Fe2CoPd (I4/mmm) | GGA-PBEsol | mean density of states in a window of roughly ±0.2 eV centred on EF: 0.923 states/eV per atom | ⟨vF⟩: 3.275 10⁵ m/s | spin polarization near the Fermi level: -62.37 % | highest spin moment of any atom: 2.675 μ_B | magnetocrystalline anisotropy energy (MAE, easy axis positive): 0.077 meV atom⁻¹ | magnetocrystalline anisotropy constant K (K > 0 for an easy axis): 1.021 MJ/m³
Ni5GaSe2 (I4/mmm), (001)-plane biaxial strain: -3% | LDA | mean density of states in a window of roughly ±0.2 eV centred on EF: 0.485 states/eV per atom
La2Pt2Pd4B (I4/mmm), +2% biaxial strain in the (001) plane, other dimensions held | GGA-PBEsol | mean density of states in a window of roughly ±0.2 eV centred on EF: 0.474 states/eV per atom | strain energy: 12.97 meV atom⁻¹ | mean in-plane stress (negative in compression): 5.756 GPa
BaLi4GeSi2 (P4/mmm) | r²SCAN | mean density of states in a window of roughly ±0.2 eV centred on EF: 0.525 states/eV per atom
CdAsP (C2) | HSEsol | mean density of states in a window of roughly ±0.2 eV centred on EF: 0.236 states/eV per atom
NbRe (Cmmm) | r²SCAN | mean density of states in a window of roughly ±0.2 eV centred on EF: 0.528 states/eV per atom | ⟨vF⟩: 7.477 10⁵ m/s
CuZr2Sb3 (P-4m2) | r2SCAN+rVV10 | mean density of states in a window of roughly ±0.2 eV centred on EF: 0.492 states/eV per atom
NiAg2 (C2/m), pressurized to 16 GPa | r²SCAN | mean density of states in a window of roughly ±0.2 eV centred on EF: 0.546 states/eV per atom | spin polarization near the Fermi level: -38.15 % | highest spin moment of any atom: 0.413 μ_B
PbZnTe2 (R-3m), pressurized to 1.5 GPa | optB88-vdW | mean density of states in a window of roughly ±0.2 eV centred on EF: 0.208 states/eV per atom | ⟨vF⟩: 5.664 10⁵ m/s
CoMnO2F2 (Cmmm), in the CrMnO2F2 lattice | r2SCAN+rVV10 (remark: doubtful) | mean density of states in a window of roughly ±0.2 eV centred on EF: 0.311 states/eV per atom | spin polarization near the Fermi level: 10.85 %
Co3Pt5 (P4/mmm) | LDA | mean density of states in a window of roughly ±0.2 eV centred on EF: 1.048 states/eV per atom | spin polarization near the Fermi level: -43.93 % | highest spin moment of any atom: 1.885 μ_B | orbital contribution to the magnetic moment of the most magnetic element: 0.039 μ_B
TiCrAs (P-62m) | MS-B86bl | mean density of states in a window of roughly ±0.2 eV centred on EF: 0.616 states/eV per atom
YRuPd (Imma) | HLE17 | mean density of states in a window of roughly ±0.2 eV centred on EF: 0.692 states/eV per atom
CaLaY2Te4 (P2/m), [001] axis strained uniaxially by +1.6% | r²SCAN | mean density of states in a window of roughly ±0.2 eV centred on EF: 0.527 states/eV per atom | strain energy: 1.175 meV atom⁻¹ | uniaxial tensile stress (negative in compression): 0.756 GPa
CoCu2In4 (R-3m) | GGA-PBEsol | mean density of states in a window of roughly ±0.2 eV centred on EF: 0.544 states/eV per atom | spin polarization near the Fermi level: -28.66 % | highest spin moment of any atom: 0.841 μ_B
Sc4C2SbAs (P-6m2), +1% biaxial strain in the (11-20) plane | GGA-PBEsol | mean density of states in a window of roughly ±0.2 eV centred on EF: 0.299 states/eV per atom | strain energy: 2.057 meV atom⁻¹ | mean in-plane stress (negative in compression): 2.072 GPa
Ir2NiCu5 (C2/m), in the Co2NiCu5 lattice | GGA-PBEsol | mean density of states in a window of roughly ±0.2 eV centred on EF: 0.663 states/eV per atom | highest spin moment of any atom: 0.000 μ_B
Ti3MoCo2Si3 (Amm2), -1% biaxial strain in the (001) plane | r²SCAN | mean density of states in a window of roughly ±0.2 eV centred on EF: 0.527 states/eV per atom | strain energy: 3.044 meV atom⁻¹ | mean in-plane stress (negative in compression): -3.711 GPa
NbPtSSe3 (P3m1) | r2SCAN+D3(BJ) | mean density of states in a window of roughly ±0.2 eV centred on EF: 0.420 states/eV per atom | Voigt–Reuss–Hill shear modulus: 26.08 GPa | VRH-averaged elastic modulus E: 65.07 GPa | elastic stiffness c11: 141.9 GPa | elastic stiffness c12: 41.78 GPa | elastic stiffness c13: 18.93 GPa
Ta2NbIr3In3 (Amm2) | r²SCAN | mean density of states in a window of roughly ±0.2 eV centred on EF: 0.396 states/eV per atom
PtS2F2 (C2/m), pressurized to 4.5 GPa | optB88-vdW | mean density of states in a window of roughly ±0.2 eV centred on EF: 0.471 states/eV per atom
Ti2Sn (P63/mmc), -1.5% uniaxial strain along [11-20] | r²SCAN | mean density of states in a window of roughly ±0.2 eV centred on EF: 0.479 states/eV per atom | strain energy: 2.249 meV atom⁻¹ | uniaxial tensile stress (negative in compression): -2.605 GPa
Ba2FeTaO6 (P4/mmm), (001)-plane biaxial strain: +1.6% | GAM (remark: not the ground state) | mean density of states in a window of roughly ±0.2 eV centred on EF: 0.174 states/eV per atom | spin polarization near the Fermi level: -71.07 % | highest spin moment of any atom: 3.887 μ_B | strain energy: 5.025 meV atom⁻¹ | mean in-plane stress (negative in compression): 3.731 GPa
Sr2HfNbS6 (P4/mmm) | GGA-PBEsol | mean density of states in a window of roughly ±0.2 eV centred on EF: 0.219 states/eV per atom
CsInTe (Cmcm) | MS0 | mean density of states in a window of roughly ±0.2 eV centred on EF: 0.090 states/eV per atom
FeB-type ZrGe, pressurized to 8 GPa | optB86b-vdW | mean density of states in a window of roughly ±0.2 eV centred on EF: 0.227 states/eV per atom
TiNbCo5Pt (Pmm2) | HSE06 | mean density of states in a window of roughly ±0.2 eV centred on EF: 0.359 states/eV per atom
Np3Tl (Pm-3m) | HSE06 | mean density of states in a window of roughly ±0.2 eV centred on EF: 0.626 states/eV per atom | spin polarization near the Fermi level: 39.26 % | highest spin moment of any atom: 4.357 μ_B
Ni3Ga (I4/mmm) | LDA | mean density of states in a window of roughly ±0.2 eV centred on EF: 1.258 states/eV per atom | ⟨vF⟩: 1.904 10⁵ m/s
LaPt2Sn2 (P4/nmm) | r²SCAN | mean density of states in a window of roughly ±0.2 eV centred on EF: 0.496 states/eV per atom
Cu3Sn (P63/mmc) | r²SCAN (remark: doubtful) | mean density of states in a window of roughly ±0.2 eV centred on EF: 0.280 states/eV per atom
V7Ir (Im-3m) | r2SCAN+SOC | mean density of states in a window of roughly ±0.2 eV centred on EF: 1.180 states/eV per atom